Calculated properties

At the r2SCAN ΔSCF on r2SCAN+rVV10 geometries level, a Cl atom (in ClMoO2; bonded to Mo) of the adsorbed product of the step O-H* + MoO2Cl2 → O-MoO2Cl* + HCl on dimerized Si(100) (2×1) fully covered by OH/H pairs, one per dimer, with the OH groups in line along one side of the row (surface concentration Γ = 0.85 nm⁻²) (remark: not checked against measurements; the product may have lower forms) shows an initial-state contribution to the chlorine 2p3/2 chemical shift from chlorine bonded to molybdenum in MoO₂Cl₂ vapour of -1.05 eV.
At the r2SCAN ΔSCF on r2SCAN+rVV10 geometries level, a Cl atom (in Cl3Hf; bonded to Hf, and to La of the surface; accepting 2 H bonds from O; one of 2 alike) of the adsorbed product of the step O-H* + HfCl4 → O-HfCl3* + HCl on hydroxylated (0001) slab of hexagonal La₂O₃ (OH coverage: 10.0 nm⁻²) (surface concentration Γ = 0.83 nm⁻²) (remark: not checked against measurements; one of several forms of this termination; the surface is metastable, as it has a lower form; the product may have lower forms) shows an initial-state contribution to the chlorine 2p3/2 chemical shift from chlorine bonded to hafnium in HfCl₄ vapour of -2.72 eV.
According to r2SCAN ΔSCF on r2SCAN+rVV10 geometries, a Cl atom (bonded to Ta) of intact adsorbed TaCl5 on clean (111) surface of rhodium (surface concentration Γ = 1.01 nm⁻²) (remark: not checked against measurements) has an initial-state part of the Cl 2p3/2 shift (relative to Cl bonded to Ta in gaseous TaCl5, 2.27 Å from its heavy neighbour, after adding the adsorbate-free surface's work function) of -1.40 eV.
According to r2SCAN ΔSCF on r2SCAN+rVV10 geometries, a Cl atom (bonded to W) of intact adsorbed WCl5 on clean NiAl(110) surface (surface concentration Γ = 1.08 nm⁻²) (remark: not checked against measurements) has an initial-state contribution to the Cl 2p3/2 core-level shift relative to Cl bonded to H in gas-phase HCl, with the work function of the adsorbate-free surface added of -1.24 eV.
According to r2SCAN ΔSCF on r2SCAN+rVV10 geometries, a Cl atom (bonded to Si; Cl-Si 2.05 Å; one of 2 alike) of intact adsorbed Si2Cl6 on clean C54-TiSi₂(001) slab (surface concentration Γ = 0.64 nm⁻²) (remark: not checked against measurements; the thin slab distorts; the surface is metastable, as it has a lower form; partly dissociated, with a bond stretched by over 18%; at best metastable, as a reacted form is lower; a bond of the surface opens) has an initial-state contribution to the Cl 2p3/2 core-level shift relative to Cl bonded to Si in gas-phase Si₂Cl₆, with the work function of the adsorbate-free surface added of -0.99 eV.
At the r2SCAN ΔSCF on r2SCAN+rVV10 geometries level, a Cl atom (bonded to Mo; one of 2 alike) of intact adsorbed MoO2Cl2 on bare GaAs(110) (coverage 0.74 per nm²) (remark: not checked against measurements) shows an initial-state contribution to the chlorine 2p3/2 chemical shift from chlorine bonded to molybdenum in MoO₂Cl₂ vapour of -1.16 eV.